SiC (silicon carbide) (P63mc), B substituting for C at the 90° C-core basal Shockley partial, 4H polytype, Burgers vector 1/3⟨1-100⟩, line along ⟨11-20⟩, glide plane (0001), core structure: glide set, with the single-period reconstruction, one defect per 12.3 Å of line by HSE06 on r2SCAN geometries (remark: the same calculation in r2SCAN missed its lab check in Si) -> binding energy to the dislocation in charge state -1 (positive = attractive) 1.09 eV, binding energy to the dislocation in charge state +1 (positive = attractive) 2.66 eV, binding energy to the dislocation in charge state 0 (positive = attractive) 1.91 eV
amorphous InGaZnO4 (cooled at 3 K/ps), O atom (of those within 4 Å) whose 1s level changes most at an O vacancy (charge +2) by HSE06 on r2SCAN geometries (remark: such values missed their lab check; a learned potential made the glass; some sites aren't minima in HSE06; some sites include a lasting rearrangement of the glass) -> unsigned ¹⁷O QCC (C_Q), avg. of 28 sites 4.03 MHz, smallest absolute ¹⁷O quadrupole coupling constant C_Q among 28 sites 1.60 MHz, maximum magnitude of the ¹⁷O quadrupolar coupling constant C_Q over 28 sites 7.18 MHz, spread (1 s.d.) in the absolute value of the nuclear quadrupole coupling constant C_Q of ¹⁷O among 28 sites 1.53 MHz, unsigned ¹⁷O QCC (C_Q), avg. of the 3 O(2 In, 2 Ga) sites 2.32 MHz, size of the quadrupole coupling C_Q of ¹⁷O (mean over the 3 sites where it's bonded to 2 In, 1 Ga and 1 Zn) 2.56 MHz
CCHCHCHCCHC* → CCHCCHCHCC* + H* on Ru(10-11) by r2SCAN+rVV10//rev-vdW-DF2 (remark: not checked against measurements) -> reaction energy with each species adsorbed separately 0.07 eV
amorphous In-Ga oxide (In:Ga = 2:1), In atom (with a share of the trapped electrons; neighbours O at 2.14, 2.16, 2.23 and 2.24 Å; nearest metal In at 2.90 Å; 1.81 Å from the defect) at an O vacancy (charge 0; the missing O was bonded to 2 In and 1 Ga; nearest metals In at 1.5 Å, In at 1.8 Å, Ga at 1.9 Å, Ga at 3.5 Å and In at 3.6 Å) by r2SCAN ΔSCF (remark: not checked against measurements; a learned potential made the glass) -> In 3d binding energy relative to the average for indium in the defect-free film -0.37 eV
otherwise hydrogen-covered germanium (110) face, band of the bend of H bonded to Ge and Si (the lower in wavenumber of 2 such; one mode per cell) at the reacting site after the step SiH3* → SiH* + H2(g) (at two bonded surface atoms (Ge-SiH3 and Ge-H)), cell covering 1.4 square nanometres by r2SCAN+rVV10 (remark: the product may have lower forms) -> band composition (share of the assigned motion) 76 %
bixbyite In2O3 (Ia-3), C on O's site next to interstitial H, charge +1 by r2SCAN meta-GGA -> O Bader charge (one atom, 3.1 Å from the defect center) -1.28 e, O Bader charge (mean of 2 atoms, 3.3 Å from defect centre) -1.28 e, O Bader charge (mean of 2 atoms, 3.4 Å from defect centre) -1.27 e, In Bader charge (one atom, 3.4 Å from the defect center) 1.94 e, O Bader charge (one atom, 4.0 Å from the defect center) -1.27 e, In Bader charge (one atom, 4.5 Å from the defect center) 1.90 e
fragmentation of surface-bound CHCC into surface-bound CH and C2 on silicon-terminated CoSi2(111) with 16.1 predeposited silicon atoms per square nanometer, 1.12 nm² of surface per periodic cell by rev-vdW-DF2 (remark: not checked against measurements; the products may have a lower form, or attract) -> reaction energy with each species adsorbed separately 1.73 eV
InAs (indium(III) arsenide), Fe_In, neutral defect with 5 unpaired electrons by HSE06 (partly with r2SCAN force constants) + T-matrix (remark: not checked against measurements; leaves out scattering by the defect's spin or reorientation) -> resonance frequency for phonon scattering 2.5 THz
a-C:H (36 at.% H, C96H54), reaction C=C + HF → C(F)-CH of one molecule with one C=C bond, at one 1.35 Å bond picked as typical, with the attacked C bonded to 3 C, and the double bond's other C to 1 H and 2 C at angles of 120° and 124° to the bond, in the product by r2SCAN+rVV10 (remark: the glass is a bond-switching model) -> net charge on the attacked C by Bader partitioning 0.49 e, Bader charge of the double bond's other C 0.03 e, Bader charge of the molecule-derived F -0.66 e, QTAIM charge of the transferred H atom -0.02 e
gas-phase reaction MoH2Cp2 + SiH3OSiOSiH3 → MoH(SiH(OSiH3)2)Cp2, second reactant: a molecular model of a twofold Si, which is a silylene; surface modeled: silica by ωB97X-D3(BJ) -> q(Mo) (Hirshfeld, product) 0.32 e, partial charge on the reaction-site silicon of the product (Hirshfeld) 0.29 e
one Ag atom on free-standing monolayer 1H-MoS2 with three empty S columns about one ring by HSE06+rVV10 on r2SCAN+rVV10 geometries (remark: not checked against measurements; assumes that the spin changes freely) -> through-plane migration barrier across the sheet from the landing site 1.96 eV
gaseous Pt(CO)2(PH3), name: dicarbonyl(phosphine)platinum by PBE0-D3(BJ)//ωB97X-D3(BJ) (remark: not checked against measurements) -> first vertical ionization energy 8.45 eV, AIE 7.70 eV, vertical electron affinity (VEA) 0.63 eV, adiabatic electron affinity (EA_a) 0.86 eV, VDE of the anion 0.93 eV
a-SiCN:H with 39 at.% H (modeled as Si36N22C28H54), reaction Si-N + HF → Si-F + H-N of one molecule with one Si-N bond, at one 1.77 Å bond picked for a low transition state, with the attacked Si bonded to 1 H and 3 N, and the leaving N to 1 H and 2 Si at angles of 114° and 126° to the bond by PBE0-D3(BJ) on r2SCAN+rVV10 geometries (remark: the same calculation in r2SCAN+rVV10 missed its lab check on reaction energies; the glass is a bond-switching model) -> reaction energy ΔE referenced to the isolated molecule and the bare glass, negative if favorable -1.04 eV
surface reaction Ti(CH3)Cl3* + AlCl2* → Ti(CH3)Cl2* + AlCl3* on the Al-terminated γ-TiAl(110) surface by r2SCAN+rVV10//rev-vdW-DF2 (remark: this method puts whole depositions too far uphill; the energy of spin polarization is rev-vdW-DF2's; the slab's lower magnetic state isn't used) -> reaction energy with each species adsorbed separately 0.36 eV
SiClN(C(CH3)(NCH(CH3)2))(CH(CH3)2)* decomposition to SiCl* and iPr-amd* on NiSi(111) with Ni/Si termination, iPr-amd: N,N'-diisopropylacetamidinate by harmonic transition-state theory on r2SCAN+rVV10//rev-vdW-DF2 (remark: the same calculation in rev-vdW-DF2 missed its lab check on barriers; the surface itself rearranges) -> log10(kf/s⁻¹) at 200 °C 4.3, log10(kf/s⁻¹) at 300 °C 6.0, log10(kf/s⁻¹) at 400 °C 7.3
m-hafnium dioxide, B_i, charge -2, spin 1/2, about C1 symmetry, nucleus: B with 1 O at 1.48 Å and 5 Hf at 2.26 to 2.83 Å, part of the defect and with the most spin by r2SCAN on HSE06 geometries (remark: this charge is never the stable one) -> ¹¹B quadrupolar coupling constant CQ -2.32 MHz, Voronoi atomic spin population ρ 0.441 electrons
β-silicon nitride, C_Si–H_i center, spin-polarized, total moment 1 μB at charge state 0 and 0 μB at charge state -1, not the lowest-energy structure but a metastable one at charge state 0 by HISS (remark: it has rearranged away from the named sites; one charge is never the lowest (negative U); such values missed their lab check) -> emission linewidth at 0 K for electron capture by the 0 charge state 0.72 eV, emission linewidth at 0 K for hole capture by the -1 charge state 0.70 eV
H-saturated Si(100)-2×1 (two H per dimer, one on each Si), band of the rock of CH3 bonded to C (mixed with the C-C stretch of CH2 bonded to C and Si; C-C stretch of CH3 bonded to C; the higher in wavenumber of 2 such; one mode per cell) at the reacting site after the step Si-H* + Si(nPr)(OMe)3 → Si-Si(nPr)(OMe)2* + MeOH, cell covering 1.2 square nanometres by DFT (PBEsol) (remark: not checked against measurements; the product may have lower forms; rough, from few k-points) -> IR band intensity per simulation cell (sum over both field directions parallel to the surface) 1.5 km/mol
beta-ZrF4 (100), reaction Zr* + 4 F* + H2(g) → Zr vacancy + ZrHF3(g) + HF(g) at a top Zr atom (originally bonded to 6 F), simulation cell with a 1.54 nm² cross-section parallel to the surface by HSE06-D3(BJ)//r2SCAN+rVV10 (remark: r2SCAN+rVV10 missed its lab check on which materials etch) -> overall ΔE per removed atom 5.16 eV
aqueous equilibrium [Ni(OH)3(H2O)3]⁻ ⇌ [Ni(OH)4]²⁻ + 2 H2O + H⁺ by PBE0-D3(BJ)/SMD//B3LYP-D4 with no outer waters and a literature proton hydration energy (remark: the same calculation in ωB97M-V/SMD missed its lab check; the method's mean absolute error on like measurements is 4.1 log units) -> −log Ka at 25 °C 15.5
interstitial Ir in amorphous Mo2C, initial guess: largest voids, structure relaxed, mean across sites by r2SCAN meta-GGA (remark: a learned potential made the glass) -> Bader charge of Ir at its equilibrium site -0.79 e, atomic volume of Ir at its relaxed site from Bader analysis 17.8 Å³, on-site magnetic moment of iridium in its relaxed configuration 0.0 Bohr magnetons, shortest interatomic distance from Ir after relaxation 2.12 angstrom
cubic cerium(IV) oxide, As_O by r2SCAN meta-GGA -> Bader charge on As for defect charge state q = +7 2.69 e, Bader charge on As for defect charge state q = +5 1.71 e, Bader charge on As for defect charge state q = +3 0.94 e, Bader charge on As for defect charge state q = +1 0.16 e
HfSi2 (hafnium disilicide) (Cmcm), Si_i by r2SCAN + transition-state theory with r2SCAN vibrations (remark: this method missed its lab check on diffusion in compounds) -> log10 of the defect diffusion coefficient along the b axis in cm²/s at 300 °C -12.4
reaction N(CH3)2* + O* → CH3NCH2* + OH* on the Mo(110) surface by rev-vdW-DF2 (remark: a lower path, on which other bonds change too, may exist) -> C-H bond length in the transition state (breaking bond) 1.50 angstrom, length of the forming H-O bond in the transition state 1.20 angstrom, absolute value of the transition-state imaginary frequency, frozen slab 1272 cm-1, net adsorbate charge at the transition state from Bader analysis -1.53 e, zero-point energy contribution to the forward activation barrier -0.13 eV